Calculated properties

The Pt_Sc^{×} defect in tetragonal ScRhPt2 [P4/mmm] (32-atom supercell, referenced to the pure elements) was studied in SOGGA11, where its formation enthalpy equals 3.6 eV.
Within DFT (LDA), a tetragonal NbN(110) slab [I41md] (6.1 Å thick film) (remark: doubtful: the gap is so narrow that the bands may be crossed or inverted) is found to have a calculated direct gap E_g,dir of 0.297 eV.
Within DFT (LDA), the Sb_Se defect (next to 3 Pt) in trigonal Sn3PtS6Se2 [P3m1] (1 out of 6) (remark: doubtful: it includes the strain energy of another functional's geometry) is found to have a substitution energy of 0.8 eV.
The (010) surface of Cs2Se [Fdd2] (14.4 Å film) was studied in PBEsol+D3(BJ), where its electron affinity χ equals 0.9 eV.
Within PET-OMat-S (machine-learned potential), Ru9Zn7Sb8 [Fm-3m] is found to have a formation energy per atom of -0.1 eV per atom.
A 2D sheet of monoclinic Sb2SSeI2 [Pm] (1 layer thick) was studied in rVV10 (remark: doubtful), where its valence band maximum below the vacuum level equals 5.9 eV.
Within DFT-HSE06, cubic HfZrWIr [F-43m] is found to have a calculated E_gap of 0.0 eV.
cubic MgPt6Pd [Fm-3m] was studied in DFT (LDA), where its average DOS within approximately ±0.4 eV of the Fermi level equals 1.010 states/eV per atom.
The (010) surface of Hf2NbAl [Cmcm] (4.9 Å film) was studied in DFT-r2SCAN, where its work function φ equals 3.4 eV.
Rh5CuAl4 [P4/mmm] was studied in r²SCAN+SOC, where its average DOS within approximately ±0.4 eV of the Fermi level equals 0.356 states/eV per atom.
A neutral C vacancy (next to 3 Al and 3 Zr) in Al4HfZr2C6 [R-3m] (52-atom cell, from the pure elements) was studied in r²SCAN+SOC (remark: doubtful: it includes the strain energy of another functional's geometry), where its formation enthalpy equals 1.2 eV.
Within DFT-r2SCAN, the (010) surface of K2Li3Br5 [C2/m] (8.4 Å film) is found to have a valence band maximum below the vacuum level of 6.5 eV.